Calculated properties

Compound  Symmetry  Method  Remark  Result
trigonal strontium cobalt ruthenium oxide (SrCoRuO6)  P312  r2SCAN+U and HSE06  signs depend on the cell's orientation  piezoelectric coefficient d14 -7.4 pC/N; piezoelectric coefficient d22 -4.1 pC/N
trigonal copper scandium sulfide (CuScS2)  P3m1  DFT-r2SCAN  signs depend on the cell's orientation  piezoelectric coefficient d15 6.4 pC/N; piezoelectric coefficient d22 -3.2 pC/N; piezoelectric coefficient d31 0.7 pC/N; piezoelectric coefficient d33 0.1 pC/N
orthorhombic magnesium molybdenum nitride (Mg3MoN4)  Pmn21  DFT-r2SCAN  signs depend on the cell's orientation  piezoelectric coefficient d15 2.4 pC/N; piezoelectric coefficient d24 4.0 pC/N; piezoelectric coefficient d31 6.2 pC/N; piezoelectric coefficient d32 5.5 pC/N; piezoelectric coefficient d33 -15.5 pC/N
hexagonal Bi3(TeO6)(BO3)  P63  DFT-r2SCAN  signs depend on the cell's orientation  piezoelectric coefficient d14 0.2 pC/N; piezoelectric coefficient d15 6.9 pC/N; piezoelectric coefficient d31 1.7 pC/N; piezoelectric coefficient d33 13.2 pC/N